At the HSE06 level, interstitial Al in CaF2 in Fm-3m (remark: this charge state isn't settled) shows a nearest-neighbour Al–F distance, charge state +3 of 1.79 Å, a nearest-neighbour Al–F distance, charge state +1 of 1.94 Å, a nearest-neighbour Al–F distance, charge state -1 of 1.99 Å and a nearest-neighbour Al–Ca distance, charge state -4 of 2.55 Å.